First-principles data

P-3m1 TiS2(0001)/F-43m GaAs(100) by r2SCAN+rVV10 with HSE06 band edges -> valence-band edge of the film above that of the substrate -0.163 eV, conduction-band edge of the film above that of the substrate -0.855 eV